DFT results

- EtNH2 adsorbed on bare CoSi2(111), ending in a Si-Co-Si trilayer, coverage 0.91 per nm², intact: rev-vdW-DF2 shortest bond from adsorbate N to surface Si 1.96 Å
- Me-amd adsorbed on Si-terminated IrSi(011) (axes b < a < c), Me-amd: N,N'-dimethylacetamidinate: rev-vdW-DF2 shortest bond from adsorbate N to surface Si 1.85 Å, longest C-N bond length within the adsorbate 1.48 Å, C-C bond length within the adsorbate 1.51 Å
- adsorbed CH3NH on Si-terminated tetragonal MoSi2(112): rev-vdW-DF2 shortest bond from adsorbate N to surface Si 1.72 Å, C-H bond length within the adsorbate 1.10 Å, C-N bond length within the adsorbate 1.46 Å, N-H bond length within the adsorbate 1.02 Å
- SiI2N(CH3)2* on Si-terminated C54-TiSi2(111): rev-vdW-DF2 shortest bond from adsorbate N to surface Si 1.99 Å, shortest bond from adsorbate Si to surface Ti 2.55 Å, shortest bond from adsorbate Si to surface Si 2.77 Å, C-N bond length within the adsorbate 1.48 Å, N-Si bond length within the adsorbate 1.94 Å, longest Si-I bond length within the adsorbate 2.56 Å